Formula, Symmetry, Case, Functional, Magnetic moment [μB per atom]
CoPdAg2In, P3m1, (0001)-plane biaxial strain: +0.8%, TASK, 0.44